First-principles data

HfLa₂MgO₆ (No. 146) | DFT (PBEsol) | electron effective mass: 2.48 m_0
Cu₂LaO₂Te₂Y (No. 99) | MACE-MPA-0 (machine-learned potential) | mean atomic volume: 20 Å^3/atom
As₂CaN₄ (No. 9) | r2SCAN meta-GGA | one-third of the trace of the high-frequency dielectric tensor: 4.710 | n_avg (long-wavelength limit, mean over directions): 2.170
AgGaPd₂ (No. 123) | r2SCAN+SOC | mean atomic volume: 15 Å^3/atom
Bi₂LaNaO₆ (No. 146) | r2SCAN meta-GGA | lowest zone-centre optic mode frequency (negative when imaginary): 103.1 cm^-1 | one-third of the trace of the high-frequency dielectric tensor: 6.802 | n_avg (long-wavelength limit, mean over directions): 2.608
Pb₂SSe₂Sn₂Te (No. 6) | r2SCAN meta-GGA | theoretical density: 6.721 g/cm3 | ⟨d_NN⟩: 2.855 Å | cell length a: 7.498 Å | unit-cell edge length b: 4.336 Å | c: 7.789 Å | β (conventional cell): 109.0 degrees
AsKSSe (No. 9) | PBE0 | theoretical band gap E_g: 3.0 eV
BCl₂CsO₃Zn₂ (No. 155), ε_biax = -1% in the (0001) plane | evGW@r2SCAN | theoretical minimum vertical band gap: 8.097 eV
NbRh (P4/mmm), +3.6% shear strain between [100] and [001] | HSE06 hybrid DFT | density of states N(E) averaged over approximately E_F ± 0.2 eV: 0.681 states/eV per atom | average Fermi velocity: 7.192 10⁵ m/s | E(ε) − E(0): 7.588 meV atom⁻¹ | σ_shear: 4.258 GPa
Fe₆Ge₂Si (No. 189) | MACE-MPA-0 (machine-learned potential) | C44: 71.28 GPa | Voigt-Reuss-Hill Poisson ratio ν_VRH: 0.362 | polycrystalline longitudinal elastic wave velocity v_l: 5.394 km s⁻¹ | polycrystalline transverse sound velocity: 2.506 km s⁻¹ | Debye temperature Θ_D from the average sound velocity: 366.3 K
HgPb₃S₂Se₂ (No. 160) | DFT (PBEsol) | mean atomic volume: 26 Å^3/atom
CdMg₃S₄ (No. 215) | HSE06 hybrid DFT | theoretical band gap E_g: 3.8 eV
Ba₅O₈SrZr (No. 71) | SevenNet-0 (machine-learned potential) | arithmetic mean of the Voigt and Reuss shear moduli: 36.47 GPa | aggregate Young's modulus Y (VRH): 93.48 GPa | max. Γ phonon freq. (computed cell): 515.3 cm^-1 | enthalpy of mixing ΔH_mix from the Fm-3m end members Sr₆ZrO₈ and Ba₆ZrO₈: 12.72 meV atom⁻¹ | Voigt-Reuss-Hill Poisson ratio ν_VRH: 0.282 | polycrystalline longitudinal elastic wave velocity v_l: 4.764 km s⁻¹
BaAu2GeSe4 (I222) | PET-MAD-S 1.6 (machine-learned potential) | bulk modulus B_0: 33 GPa
CSi11 (Pmm2) | PET-OMAD-S (machine-learned potential) | arithmetic mean of the Voigt and Reuss shear moduli: 56.59 GPa | aggregate Young's modulus Y (VRH): 142.2 GPa | Voigt-Reuss-Hill Poisson ratio ν_VRH: 0.257 | estimated Vickers hardness (empirical correlation): 8.545 GPa | polycrystalline longitudinal elastic wave velocity v_l: 8.385 km s⁻¹ | polycrystalline transverse sound velocity: 4.798 km s⁻¹
Au₂In₂Mg₂ScZr (No. 115) | rSCAN (remark: doubtful: it includes the strain energy of another functional's geometry) | heat of formation: -0.5 eV/atom